Calculated properties

optB88-vdW predicts that CSe2 (P4_2/mnm, no. 136) (at a pressure of 1.5 GPa) has a lowest ω_opt(Γ) (< 0 if imaginary) of 44.69 cm^-1.

rev-vdW-DF2 gives C28H14Cl2N4 (P-1, no. 2) ((001) biaxial strain, ε = +1.5%) an E_strained − E_unstrained of 0.223 meV/atom and an average in-plane stress (tensile positive) of 0.235 GPa.

mBEEF gives PbFe3 (P4mm, no. 99) (remark: not the ground state) a calculated band gap E_g of 0.00 eV.

r²SCAN gives CuMnSc2Si4 (Amm2, no. 38) ((001) biaxial strain, ε = -2.4%) a volume per atom of 13.9 A^3/atom.